First-principles data

When SnTi$_2$Sr$_3$O$_9$ (No. 123) (biaxially strained by +3% in the (001) plane) is calculated with PBE (remark: doubtful), the hole eff. mass (directional harmonic avg.) is 1.264 m₀. We ran PET-MAD-S 1.6 (machine-learned potential) on ordered MgSe$_{0.4}$Te$_{0.6}$ (No. 160) and found that its mean atomic volume is 30.6 A^3/atom.